Simulation summary

In3AlAsSb3 in C2, neutral Al interstitial, 48-atom cell; HSE06; calculated widest gap near the Fermi level 0.216 eV; calculated gap between filled and empty levels 0.000 eV